Simulation summary

Formula	Case	Theory	Remark	Result
fluorinated m-HfO2(-111) slab with F coverage of 18.3 nm⁻²	one impact of a neutral 50 eV Ne atom, normal incidence, aimed 0.1 Å from the highest Hf atom, on a line passing 0.54 Å from an F 1.8 Å above the top and 0.10 Å from an Hf at the top, slab at 0 K, at the moment of greatest force on the projectile	r²SCAN molecular dynamics	one trajectory, not a mean	projectile force F_proj 71.1 eV/Å; nearest-neighbour projectile–F separation d_NN 1.14 Å; depth z of the projectile (z = 0 at the topmost host atom, z > 0 below) -2.58 Å; E_kin of the projectile 22.93 eV
Si(100)-(2×1):H with one H per dimer Si atom	one impact of a neutral 50 eV Ar atom, θ_i = 0°, aim point 0.1 Å off the centre of the largest gap between the top atoms, impact parameters 1.91 Å to Si (1.2 Å below the top) and 0.15 Å to Si (2.5 Å below the top), T = 0 K, at the instant of maximum force on the projectile	r²SCAN molecular dynamics	one trajectory, not a mean	projectile force F_proj 70.2 eV/Å; nearest-neighbour projectile–Si separation d_NN 1.38 Å; E_kin of the projectile 12.32 eV
α-quartz SiO2(0001) with 9.7 geminal silanols per nm², after 6.3 exchanges per nm² of OH for F	one impact of a neutral 25 eV Ar atom, incident along the normal, on a line that passes 0.42 Å from F at the top and 1.70 Å from H 0.1 Å below the top, slab at 0 K, at the moment of the greatest force on the projectile	r²SCAN molecular dynamics	one trajectory, not a mean	projectile force F_proj 29.4 eV/Å; nearest-neighbour projectile–F separation d_NN 1.57 Å; depth z of the projectile (z = 0 at the topmost host atom, z > 0 below) -1.22 Å
bare amorphous Al2O3	one impact of a neutral 25 eV Ar atom, incident along the normal, aimed at a point 0.1 Å from the middle of the widest gap between the top atoms, on a line that passes 0.60 Å from O 1.6 Å below the top and 1.78 Å from Al 1.7 Å below the top, slab at 0 K, at the moment of the greatest force on the projectile	r²SCAN molecular dynamics	one trajectory, not a mean; a learned potential made the glass	projectile force F_proj 22.8 eV/Å; nearest-neighbour projectile–O separation d_NN 1.69 Å; depth z of the projectile (z = 0 at the topmost host atom, z > 0 below) 0.34 Å